First-principles data

crystal  symmetry  method  result
ZnInGa6  P4/mmm  DFT (r2SCAN)  hyperbolic bandwidth 0.00 eV; avg. Im ε_inter for λ from 800 to 2500 nm 93
calcium indium zirconium oxide (CaIn2ZrO6)  R3  DFT (r2SCAN)  m_h (∥ ab) 5.8 m0; hole effective mass along c 5.8 m0
indium niobium telluride (InNb6Te8)  P-6  DFT (r2SCAN)  wavelength at the reflectance minimum 430 nm; minimum reflectance of the dip 42 %
potassium indium tin chloride (KIn2Sn2Cl7)  Imm2  r²SCAN+rVV10  E_form -1.26 eV per atom
molybdenum arsenide (Mo3As7)  Im-3m  DFT (r2SCAN)  unscreened Drude plasma energy 1.92 eV; first (lowest) plasmon energy 21.04 eV; absorptance averaged over the solar spectrum in the opaque limit 51 %; light transmittance τ_v of a 10 nm layer 17 %; avg. Im ε_inter for λ from 800 to 2500 nm 20
Yb4Cu2Sn5  Pmmn  DFT (r2SCAN)  absolute local spin moment on Yb including SOC 0.12 μB
copper selenite  C2/m  r²SCAN+rVV10 shifted to the HSE06 gap  optical absorption edge at 1 μm⁻¹ (direct transitions only) 3.14 eV; calculated absorption onset relative to the band gap 0.02 eV; optical absorption edge at 10 μm⁻¹ (direct transitions only) 3.18 eV; α at 589 nm (direct transitions only) 0.00 per μm; ideal solar cell efficiency for a 0.5 μm thick absorber with direct absorption only 3.1 %
thallium chromium oxide (Tl3Cr2O8)  R-3m  r²SCAN+rVV10 shifted to the HSE06 gap  calculated absorption onset relative to the band gap 0.15 eV; optical absorption edge at 10 μm⁻¹ (direct transitions only) 0.91 eV; α at 589 nm (direct transitions only) 2.5 per μm; ideal solar cell efficiency for a 0.5 μm thick absorber with direct absorption only 17.0 %
Pu2Br4F  R-3m  r²SCAN+U  E_form -2.38 eV per atom
C10H16MnO9S  P21  r²SCAN+rVV10  average net Bader charge per Mn atom 1.58 e; average net Bader charge per H atom 0.36 e; average net Bader charge per C atom 0.41 e; average net Bader charge per O atom -1.27 e; average net Bader charge per S atom 0.06 e
calcium scandium sulfide (CaSc3S4)  Cmmm  DFT (r2SCAN)  unscreened Drude plasma energy 4.82 eV; lowest principal unscreened plasma frequency 4.68 eV; first (lowest) plasmon energy 2.41 eV; transparency window width above the plasmon energy 0.98 eV; −Re(ε)/Im(ε) at a wavelength of 633 nm 1.7; absorptance averaged over the solar spectrum in the opaque limit 37 %
intermetallic Ta2MnAl3  R-3m  DFT (r2SCAN)  Drude plasma energy ħΩ_p 2.07 eV; Fermi velocity v_F (rms) 2.24 ×10⁵ m/s; ρ_0 × λ 28.2 ×10⁻¹⁶ Ω m²; lowest Drude plasma frequency 2.02 eV; highest plasma frequency ω_p in any direction 2.17 eV; ρλ product along the best axis 25.7 ×10⁻¹⁶ Ω m²
calcium scandium arsenide (CaScAs)  P4/nmm  DFT (r2SCAN)  principal component of the electric field gradient at the calcium site -2.27 ×10²¹ V/m²; electric field gradient asymmetry η at the calcium nucleus 0.27; Ca quadrupolar coupling constant C_Q (absolute value) 2.24 MHz; maximum calcium nuclear quadrupole resonance (NQR) frequency 0.477 MHz; principal component of the electric field gradient at the scandium site 1.38 ×10²¹ V/m²; electric field gradient asymmetry η at the scandium nucleus 0.19
RaAl(BO3)F2  P63/m  r²SCAN shifted to the HSE06 gap  long-wavelength refractive index 1.62; high-frequency dielectric constant 2.63; real part of the complex refractive index at 589 nm 1.63; zero-frequency electronic birefringence Δn(0) 0.033; birefringence (λ = 589 nm) 0.034; Abbe value 86
Li2Pb3Br8  C2/m  hybrid DFT (HSE06)  calculated E_g (direct) 3.74 eV; calculated electronic band gap E_g with SOC included 3.22 eV; calculated minimum vertical band gap in the presence of SOC 3.22 eV
intermetallic SrCu2Zn10  Fmmm  DFT (r2SCAN)  imaginary part of the dielectric constant due to interband transitions at 3 eV 11; imaginary part of the dielectric constant due to interband transitions at 5 eV 4.1
(O2)BiF6  P-1  hybrid DFT (HSE06)  max abs(m) in O atomic spheres 0.28 μB
Ca2MgPtO6  P21/c  DFT (r2SCAN)  N(E_F) with SOC 0.33 per eV per atom; cohesive energy including spin-orbit coupling 4.94 eV per atom
barium strontium rhodium silicide (BaSrRh2Si2)  P4mm  r²SCAN+rVV10  mean Bader atomic volume of barium 35.4 Å3; mean Bader atomic volume of strontium 29.9 Å3; mean Bader atomic volume of rhodium 20.1 Å3; mean Bader atomic volume of silicon 25.3 Å3
lithium ruthenium oxide (Li4RuO5)  C2/c  DFT (r2SCAN)  E_form -1.77 eV per atom
Cs3KCa2F9  P-3m1  DFT (r2SCAN)  3d-projected local density of states at the Fermi level per eV per calcium atom 0.010; 2p-projected local density of states at the Fermi level per eV per fluorine atom 1.62
C2H6BaN4O5  P21/c  hybrid DFT (HSE06)  calculated E_g (direct) 5.92 eV; calculated electronic band gap E_g with SOC included 5.90 eV
CsRbGeOS2  C2/m  r²SCAN+rVV10  principal component of the electric field gradient at the oxygen site -9.30 ×10²¹ V/m²; electric field gradient asymmetry η at the oxygen nucleus 0.91; O quadrupolar coupling constant C_Q (absolute value) 5.75 MHz; maximum oxygen nuclear quadrupole resonance (NQR) frequency 1.54 MHz
sodium lithium chromium fluoride (NaLi2CrF6)  R3  r²SCAN + spin-orbit coupling  m_orb(Cr) for M ∥ c -0.026 μB; orbital magnetic moment of chromium with spins along the a axis -0.026 μB
C2H8I3NSn  Pna21  r²SCAN+rVV10  principal component of the electric field gradient at the nitrogen site -1.13 ×10²¹ V/m²; electric field gradient asymmetry η at the nitrogen nucleus 0.96; N quadrupolar coupling constant C_Q (absolute value) 0.557 MHz; maximum nitrogen nuclear quadrupole resonance (NQR) frequency 0.551 MHz; principal component of the electric field gradient at the tin site -3.16 ×10²¹ V/m²; electric field gradient asymmetry η at the tin nucleus 0.06
barium cerium nickel oxide (Ba3CeNi2O8)  P-3m1  r²SCAN+U  Ni–O nearest-neighbor distance 1.74 Å; Ce–O nearest-neighbor distance 2.22 Å; Ba–O nearest-neighbor distance 2.42 Å
RbSbS2  P-1  r²SCAN+rVV10  conduction-band effective mass at 3° to the b direction 0.31 m0; m_e* (3° from a*) 5.6 m0; electron effective mass along a direction 10° from [001] 6.7 m0
CaHfAu2  P4/mmm  DFT (r2SCAN)  volume 21.6 Å³/atom
intermetallic ScCuGa5  P4/mmm  DFT (r2SCAN)  unscreened Drude plasma energy 6.33 eV; lowest principal unscreened plasma frequency 5.37 eV; first (lowest) plasmon energy 14.48 eV; −Re(ε)/Im(ε) at a wavelength of 633 nm 0.26; absorptance averaged over the solar spectrum in the opaque limit 30 %; light transmittance τ_v of a 10 nm layer 13 %
Cr4AlB6 MAB phase  -  r²SCAN + spin-orbit coupling  MAE density 0.28 MJ/m³; E_MCA 0.081 meV per magnetic atom; μ₀H_K 2.0 T; hardness parameter κ 1.73; theoretical maximum energy product 23 kJ/m³; μ₀M_spin 0.34 T
intermetallic CrFe2Pd8  C2/m  r²SCAN + spin-orbit coupling  MAE density 0.58 MJ/m³; E_MCA 0.19 meV per magnetic atom; μ₀H_K 4.4 T; hardness parameter κ 2.55; theoretical maximum energy product 22 kJ/m³; μ₀M_spin 0.34 T
GST-415  Immm  r²SCAN+rVV10  average net Bader charge per Ge atom 0.38 e; average net Bader charge per Sb atom 0.38 e; average net Bader charge per Te atom -0.38 e